Simulation summary

With transition-state theory on rev-vdW-DF2//r²SCAN+rVV10 (no better than guessing on published processes), we obtain for the initial uptake of tetrakis(dimethylamido)hafnium with no inhibitor on bare W(110) versus amorphous Si3N4 with 4.3 NH2 and 4.3 NH per nm² (precursor at 10 Pa) (remark: this method missed its lab check on sticking probabilities; first steps on ideal surfaces, not a film's selectivity; one patch of a glass that a learned potential made; the slab has a lower form; this approach missed its lab check on selectivity; uptake on W(110) may be too high) a log10 of the uptake rate ratio of W(110) to Si3N4 at 150 °C of 3.5, a log10 of the uptake rate ratio of W(110) to Si3N4 at 250 °C of 4.9 and a log10 of the uptake rate ratio of W(110) to Si3N4 at 350 °C of 5.8.
Calculations on the etch step (*O)Si(OH)3 + H2O(g) + NH3(g) → *OH + NH3(g) + Si(OH)4(g) (H2O breaking the last Si-O back bond, with NH3 as the proton's relay; once the site has reacted with 2 H2O) on α-cristobalite SiO2(101) with 4.9 single silanols per nm² (1.63 nm² cell) with transition-state theory on HSE06-D3(BJ)//r²SCAN+rVV10 with a CCSD(T) cluster correction (remark: r2SCAN+rVV10 missed its lab check on barriers; the products lie above the transition state) yield a log₁₀ of the surface reaction rate constant k (s⁻¹) from the adsorbed state at 25 °C of -8.8, a log₁₀ of the surface reaction rate constant k (s⁻¹) from the adsorbed state at 250 °C of 0.0 and a log₁₀ of the surface reaction rate constant k (s⁻¹) from the adsorbed state at 600 °C of 4.7.
Calculations on HfCl4 adsorbed on a full inhibitor layer of acetylacetone (enol) (bound by Hacac + OH* → C5H7O2* + H2O; 2.0 per nm²), less one molecule per cell, on OH-terminated amorphous TiO2 (4.1 OH nm⁻²) (1.46 nm² cell) with r²SCAN+rVV10 (remark: not checked against measurements; a better pose may have been missed; one patch of a glass that a learned potential made) yield an energy of molecular adsorption, with negative values meaning bound of -1.69 eV.
With DD-PBE0 on HSE06 geometries, we obtain for an Al vacancy (V_Al) in wurtzite AlN (charge -1, spin 1, about Cs symmetry, nucleus: Al with 4 N at 1.86 to 1.90 Å, 1.89 Å from the atom with the most spin) (remark: the isotropic part lacks core polarization) a ²⁷Al isotropic hyperfine coupling constant of -12.3 MHz and a ²⁷Al anisotropic hyperfine constant b (A∥ = a + 2b) of 0.58 MHz.
Calculations on a single F-for-Ti substitution 2.8 Å deep in the Si/Ti-terminated C54-TiSi2(131) slab (axes a < b < c, F relaxes off the site) with r²SCAN+rVV10 on rescaled rev-vdW-DF2 geometries (remark: the same calculation in rev-vdW-DF2 missed its lab check on pure metals; a host atom moved far off its site) yield a substitution energy of F for Ti (F referenced to gas-phase HF minus ½ H2, Ti to solid Ti) of 3.98 eV.
Calculations on an O atom (bonded to 1 In, 1 Ga and 1 Zn at 1.85 to 2.17 Å) in low-density a-InGaZnO4 (ρ = 5.24 g/cm³) (defect-free, quenched sample 8) with LAK on r²SCAN geometries (remark: such values missed their lab check; a learned potential made the glass) yield a ¹⁷O C_Q of 4.16 MHz.
With r2SCAN, we obtain for an unsupported (110) film with a thickness of 1.84 nm, made of Al2 Cu1 [I4/mcm] (17 atomic layers, both faces Al-terminated and cut 1.35 Å above the next Al layer, with 4.9 O atoms/nm² adsorbed in an ordered layer on the top face, 300 K, current along [001], by projection on atomic spheres) a G_layer/G_total (ballistic, layer 6 from the top, Al) of 2.9 %, a G_layer/G_total (ballistic, layer 7 from the top, Cu) of 14.1 %, a G_layer/G_total (ballistic, layer 8 from the top, Al) of 2.5 %, a G_layer/G_total (ballistic, layer 9 from the top, Al) of 5.1 %, a G_layer/G_total (ballistic, layer 10 from the top, Al) of 2.4 % and a G_layer/G_total (ballistic, layer 11 from the top, Cu) of 13.3 %.
Calculations on the reaction O-H* + SiMe3(NC4H8) → O-SiMe3* + pyrrolidine (first ligand exchange) on hydroxylated (0001) surface of α-Al2O3 with a bridging OH density of 15.3 nm⁻² (1.37 nm² cell) with r²SCAN+rVV10 yield a transition-state Bader charge of the reacting O atom of -1.66 e, a transition-state Bader charge of the reacting H atom of 0.50 e, a transition-state Bader charge of the reacting Si atom of 3.00 e and a transition-state Bader charge of the reacting N atom of -1.27 e.
With rev-vdW-DF2, we obtain for atomic Si adsorbed on Al-terminated Al3Ti(110) a net charge of the adsorbed species by Bader analysis of -1.34 e, a work function change upon adsorption at one adsorbate per 1.4 nm² of 0.06 eV and a top harmonic vibrational frequency of the adsorbed species of 263 cm-1.
Calculations on the CCHO + O → CCO + OH reaction with all species adsorbed on Mo(111) with optB88-vdW//rev-vdW-DF2 (remark: not checked against measurements) yield a ΔE_rxn (species adsorbed separately) of 0.42 eV.
With HSE06 ΔSCF, we obtain for a C atom (bonded to 4 Si at 1.89 to 1.94 Å; 1.9 Å from the defect's centre; 1.3 Å into the 4H-SiC from the interface at the Si face (0001) of 4H-SiC) at a Si dangling bond (backed by three C) (charge 0; spin moment 1 μB; 0.8 Å into the 4H-SiC from the interface at the Si face (0001) of 4H-SiC) in a stack of SiO2 on the polar faces of 4H-SiC (model 2) (remark: atoms' shifts narrowly missed their lab check; one small model of the interface; the mean of any spin-split line) a C 1s core-level shift relative to the mean binding energy inside defect-free 4H-SiC of 0.28 eV.
Calculations on a Zn atom (neighbours O at 1.82, 1.87 and 2.02 Å; nearest metal Ga at 2.86 Å; 2.08 Å from the defect) at an O vacancy holding one H (charge 0; as H on metal; the missing O was bonded to 1 Ga and 3 Zn; nearest metals Ga at 1.7 Å, Zn at 2.1 Å, Zn at 2.1 Å, Zn at 2.5 Å and Ga at 3.2 Å) in non-crystalline Ga-Zn oxide of metal composition Ga:Zn = 1:5 with LAK on r²SCAN geometries (remark: a learned potential made the glass; this form is never the stable one in HSE06) yield a s-like net spin within the atom's PAW radius of -0.004 electrons, a p-orbital spin population in the atom's PAW sphere of 0.008 electrons and a l = 2 spin population in the atom's PAW augmentation sphere of 0.015 electrons.